Calculated properties

Within DD-PBE0 on r²SCAN geometries, a single interstitial Sn atom in a-Si₄O₅N₂ (q = 0 e, averaged over the simulation cells) (remark: not checked against measurements; a learned potential made the glass; a lower path may be missing) is found to have a ΔE‡ for 10 Å migration from the lowest-energy site of 3.75 eV. Within rev-vdW-DF2, the band of the up-and-down vibration of H bonded to three Ir (mixed with the in-plane vibration of H bonded to three Ir; 2 modes per cell) at the reacting site after the step SiH3* → SiH2* + H* (earlier: SiH4 dissociates at its bond to H) on clean (111) surface of iridium (lateral cell size 1.0 nm²) (remark: such values missed their lab check in r2SCAN+rVV10; one H had left the Si atom beforehand, which the equation doesn't show; the product may have lower forms) is found to have an intensity-weighted band center in the harmonic approximation of 1316 cm^-1. F incorporated on the O sublattice (F_{O}) in hexagonal GeO₂ (total magnetic moment 0 μB for q = +1 and 1 μB for q = 0) was studied in DD-r²SCAN (remark: one charge is never the lowest (negative U); such values missed their lab check), where its Franck-Condon photoionization energy for electron release from charge 0 equals 4.58 eV and its classical (Franck-Condon) emission energy for radiative hole capture at charge 0 equals 3.25 eV. Within DFT-LDA, NaTaO₃ with the perovskite structure ((110) film, biaxial ε∥ = -2%, SG Pnma, pc axes a ≤ b) (remark: the same calculation in PBEsol on the r2SCAN+rVV10 structure missed its lab check) is found to have an optical dielectric constant along the a axis of 5.31, an ε∞ along b of 5.31 and an electronic (ion-clamped) permittivity along c of 5.27. Within r²SCAN+rVV10//rev-vdW-DF2, the reaction CH3CNH* → CH2CNH* + H* on Pt(111) (remark: the same calculation in rev-vdW-DF2 missed its lab check) is found to have an activation energy from the adsorbed reactant of 1.32 eV. Er-substituted Pbca HfO₂ (antipolar orthorhombic), Er/(all cations) = 6.25%, compensating O vacancy site fraction = 1.56% (in-plane lattice fixed to the polar phase's (111) plane at +2% biaxial strain, most stable orientation of this phase, one Hf₃₀Er₂O₆₃ special quasirandom structure) was studied in DFT-LDA (remark: not checked against measurements), where its relative energy (polar Pca2_1 film = 0) equals -7.4 meV per formula unit. An O atom (neighbours Ga at 1.83 Å (which has 4 O), Zn at 1.88 Å (4 O), Zn at 1.92 Å (4 O); 3.75 Å from the defect) at an O vacancy (charge +2; the missing O was bonded to 1 Ga and 2 Zn; nearest metals Zn at 2.4 Å, Ga at 2.4 Å, Zn at 3.0 Å, Zn at 3.2 Å and Zn at 3.5 Å) in gallium zinc oxide (amorphous, 1 Ga per 2 Zn) was studied in r²SCAN with a full core hole (remark: such values missed their lab check; a learned potential made the glass), where its shift in the O K-edge absorption threshold with respect to the same atom without the defect equals -0.49 eV and its O K-edge XANES centroid shift (same atom, with defect minus without) equals 0.16 eV. Within r²SCAN+rVV10, the band of the Si-O stretch of OH bonded to Si (mixed with the bend of OH bonded to Si; motion of the slab's own bonds; the higher in wavenumber of 2 such; one mode per cell) at the reacting site after the step O-H* + O-MoCl4* → (O)2MoCl3* + HCl (earlier: MoCl5 binds at O-H and loses Cl as HCl) on a-SiO₂ terminated by OH at an areal density of 4.1 nm⁻² (lateral cell size 1.5 nm²) (remark: not checked against measurements; one small patch, and a learned potential made the glass; the product may have lower forms) is found to have an IR intensity per cell with the field normal to the surface of 2.4 km/mol. An O atom (bonded to 3 In and 1 Ga at 2.06 to 2.34 Å) in indium gallium oxide (amorphous, 2 In per 1 Ga) (undefected host, quenched structure no. 5) was studied in LAK on r²SCAN geometries (remark: such values missed their lab check; a learned potential made the glass), where its ¹⁷O quadrupolar coupling constant C_Q equals 1.50 MHz. Al(acac)(CH₃)₂(a) = Al(acac)(CH₃)(a) + CH₃(a) on Mo(321) (acac: acetylacetonate) was studied in rev-vdW-DF2, where its d(Al–C) at the transition state for the bond being cleaved equals 2.73 Å, its ν‡ (magnitude of the imaginary frequency, fixed slab) equals 177 cm^-1, its net adsorbate charge at the transition state from Bader analysis equals -1.10 e and its ZPE correction to Ea,fwd equals -0.05 eV. gaseous WF5(NHMe) (name: pentafluoro(methylamido)tungsten) was studied in binary-encounter-Bethe (BEB) theory on G0W0 levels//ωB97X-D3(BJ) (remark: not checked against measurements), where its 100 eV total electron ionisation (EI) cross-section equals 14.9 Å², its 200 eV total electron ionisation (EI) cross-section equals 13.3 Å², its 500 eV total electron ionisation (EI) cross-section equals 8.62 Å² and its 1000 eV total electron ionisation (EI) cross-section equals 5.44 Å². Co(CO)₄⁻ formation through loss of neutral CF₃ in DEA to gaseous Co(CF₃)(CO)₄ was studied in r²SCAN-D4//ωB97X-D3(BJ) (remark: not checked against measurements; the double hybrid and the other functionals disagree), where its 0 K thermochemical limit for the reaction equals -0.95 eV.